Within r2SCAN+rVV10, one adsorbed Ni atom on an Ag(111) substrate is found to have a distance to the nearest Ag atom (at its lowest site) of 2.53 Å, a height above the clean surface's outermost atom (at its lowest site) of 1.86 Å, a Bader charge (at its lowest site) of 0.12 e, a magnitude of its Hirshfeld spin moment (at its lowest site) of 1.10 μB and an energy in the hcp hollow less that in the fcc hollow of 0.010 eV.
a single Mo adatom on W(110) covered by one pseudomorphic Ag layer was studied in r2SCAN+rVV10 (remark: the clean slab's structure differs between functionals; the added element's arrangement is assumed), where its distance to the nearest Ag atom (at the easiest hop's saddle) equals 2.74 Å, its height above the clean surface's outermost atom (at the easiest hop's saddle) equals 2.25 Å, its Bader charge (at the easiest hop's saddle) equals 0.37 e and its magnitude of its Hirshfeld spin moment (at the easiest hop's saddle) equals 4.53 μB.